First-principles data

AlB2-type CaSi2(11-20)
functional: r²SCAN
work function: 3.70 eV

Ir3In3Ge4(211) (Im-3m)
functional: r²SCAN
work function: 4.36 eV

Ca2LaTi3N6(031) (Pmmn)
functional: r²SCAN
work function: 2.32 eV

K3Mo2O7(001) (I4/mmm)
functional: r²SCAN+rVV10
work function: 1.91 eV

La2YMg2(110) (I4/mmm)
functional: GGA-PBEsol
work function: 3.38 eV

ordered SnSb0.5As1.5(130) (Imm2)
functional: r²SCAN+rVV10
work function: 4.41 eV

TiBeB(10-13) (P6_3/mmc)
functional: r²SCAN
work function: 3.94 eV

ZrCr2 (I41/amd), (103) surface
functional: r²SCAN
work function: 3.75 eV

Hf2BeAs2(10-12) (P6_3/mmc)
functional: r²SCAN
work function: 3.92 eV

W5Al3 (P4/mmm), (001) surface
functional: r²SCAN
work function: 4.03 eV

NaCl-type ThGe(100)
functional: r²SCAN
work function: 3.89 eV

HoScZn(101) (Pnma)
functional: GGA-PBEsol
work function: 3.24 eV

NiIrSi(210) (Pnma), no spin
functional: r²SCAN
work function: 5.11 eV

Sr2ReC2(010) (Pnma)
functional: GGA-PBEsol
work function: 3.23 eV

Nb2Tc2C3 (C2/m), (201) surface
functional: GGA-PBEsol
work function: 4.43 eV

Pt4IrSe4 (P21/c), (10-3) surface
functional: r²SCAN
work function: 5.32 eV